r²SCAN run on MgZr3Co4 (R-3m) finished: bulk modulus = 128 GPa
r²SCAN run on LaScSi4 (Pbam, No. 55) finished: field gradient Vzz (La) = 2.04 ×10²¹ V/m², field gradient's asymmetry (La) = 0.84, quadrupole coupling size (La) = 10.2 MHz, highest NQR line (La) = 2.01 MHz, field gradient Vzz (Sc) = -0.41 ×10²¹ V/m², field gradient's asymmetry (Sc) = 0.05
r²SCAN run on CuPd5Se8 (F-43m, No. 216) finished: absorption of a small sphere in water (400 to 700 nm) = 20 μm²/μm³, absorption of a small sphere in water (700 to 1350 nm) = 4.5 μm²/μm³
r²SCAN run on MnRh (Pm-3m) finished: reflectance (450 nm) = 55 %, reflectance (550 nm) = 58 %, reflectance (633 nm) = 60 %, reflectance (650 nm) = 60 %
r2SCAN+U run on LiNi(SO4)2 (P1, No. 1) finished: energy above hull = 83 meV/atom, density = 2.95 g/cm³
r2SCAN+U run on GdV2O4 (C2) finished: largest spin moment within a sphere = 6.83 μB, best other order less best altermagnet = -0.2 meV per magnetic atom
r2SCAN+U run on Tl2HgUBr6 (P1, No. 1) finished: other spins edge below the valence band top = 0.24 eV, other spins edge above the conduction band bottom = 0.97 eV
r2SCAN+rVV10 run on Ag5UCl12 (P-1, No. 2) finished: net magnetic moment = 0.2 μB/atom